Calculated properties

PBEsol run on Si(100)-(2×1):H,OH (one of each per dimer, OH at the same end of every dimer in a row), band of the O-H stretch of OH bonded to Hf and Si (one mode per cell) at the reacting site after the step O-H* + HfCl4 → O-HfCl3* + HCl, 1.2 nm² per periodic cell (remark: not checked against measurements; the product may have lower forms) finished: out-of-plane IR intensity per cell = 75 km/mol
a collision-limit estimate on PBE0-D3(BJ) run on gas-phase reaction BMe2(OiPr) → BMe(OiPr) + Me (remark: not checked against measurements) finished: log10 of the upper-bound first-order rate constant (s⁻¹) in the high-pressure limit at 200 °C = -27.1, log10 of the upper-bound first-order rate constant (s⁻¹) in the high-pressure limit at 300 °C = -19.1, log10 of the upper-bound first-order rate constant (s⁻¹) in the high-pressure limit at 400 °C = -13.5
r²SCAN-D4/SMD//B3LYP-D4 run on aqueous reaction CH3COOH + Ga(OH)2(NHGa(OH)2(H2O))(H2O) → Ga(OH)2(OC(O)(CH3))(H2O) + Ga(OH)2(NH2)(H2O), non-ionized species at 1 mol·L⁻¹ in pure water, solvent not modeled explicitly (remark: checked against only a few measurements) finished: free energy of reaction ΔGr (T = 25 °C) = -26.6 kJ mol⁻¹
r²SCAN run on diamond-cubic Ge (space group Fd3̄m), point defect Sn_Ge, charge-neutral finished: direction-independent on-site spring constant k of tin = 11.7 eV/Å²
PBE0-D3(BJ)//ωB97X-D3(BJ) run on electron-impact fragmentation of MoBr(CO) gas into the cation Mo(CO)⁺ and the atomic anion Br⁻ (remark: not checked against measurements) finished: 0 K thermochemical threshold energy = 7.38 eV
RPBE//rev-vdW-DF2 run on Zn* on Co(0001) (remark: the same calculation in rev-vdW-DF2 missed its lab check on binding energies) finished: harmonic Gibbs free energy of adsorption at 10 Pa and 200 °C = -0.01 eV, harmonic Gibbs free energy of adsorption at 10 Pa and 300 °C = 0.19 eV, harmonic Gibbs free energy of adsorption at 10 Pa and 400 °C = 0.38 eV
HSE06 ΔSCF on r²SCAN+rVV10 geometries run on hydroxylated (1̄11) surface of monoclinic HfO₂ with 2.3 terminal and 2.3 bridging OH groups per nm², C atom (bonded to 2 H, C and Ru, and to Hf of the surface) of intact adsorbed (2,4-dimethylpentadienyl)(ethylcyclopentadienyl)ruthenium, coverage 0.76 × 10¹⁴ cm⁻² (remark: not checked against measurements) finished: core-level C 1s binding-energy shift (relative to C bonded to 2 H, C and Ru in gaseous Ru(EtCp)(dmpd)) = -0.13 eV
a collision-limit estimate on ωB97M(2)//PBE0-D3(BJ) run on gas-phase reaction VCl3(NiPr2) → VCl3 + NiPr2 (remark: not checked against measurements) finished: log10 of the upper-bound first-order rate constant (s⁻¹) in the high-pressure limit at 200 °C = -13.5, log10 of the upper-bound first-order rate constant (s⁻¹) in the high-pressure limit at 300 °C = -7.6, log10 of the upper-bound first-order rate constant (s⁻¹) in the high-pressure limit at 400 °C = -3.5